Simulation summary

Calculations on AlEt3 adsorbed on amorphous SiO2 with 4.1 OH per nm² (not dissociated, surface concentration 0.69E14 cm-2) with r²SCAN+rVV10 (remark: this method missed its lab check; one small patch, and a learned potential made the glass; counts from the monomer, though the vapour can be largely dimers; the surface is metastable, as it has a lower form; at best metastable, as a reacted form is lower in r2SCAN+rVV10) yield an electronic adsorption energy ΔE_ads, exothermic negative of -1.24 eV.

With RPA+rSE@PBEsol//r²SCAN+rVV10, we obtain for EtOH adsorbed on hydroxylated monoclinic HfO2(-111), with 2.3 terminal OH, 2.3 bridging OH and 2.3 H2O per nm² (not dissociated, surface concentration 0.76E14 cm-2) (remark: not checked against measurements) an electronic adsorption energy ΔE_ads, exothermic negative of -1.22 eV.

Calculations on N2H4 adsorbed on Ru(0001) precovered with 0.6 cymene per nm² (1.59 nm² cell, cymene: p-cymene) with RPBE//rev-vdW-DF2 (remark: the same calculation in rev-vdW-DF2 missed its lab check on clean surfaces) yield an adsorbate binding energy (negative = attractive) of -0.51 eV.

With rev-vdW-DF2//r²SCAN+rVV10, we obtain for TiBr4 adsorbed on Si(100)-(2×1), with one H on each dimer atom (coverage 0.85 per nm², intact) (remark: not checked against measurements) an electronic adsorption energy ΔE_ads, exothermic negative of -0.38 eV.